Simulation summary

LDA predicts that 4H-SiC in P63mc (started as P63mc) has a relative energy E$_{rel}$ (reference: P3m1 structure) of -806.6 meV/atom.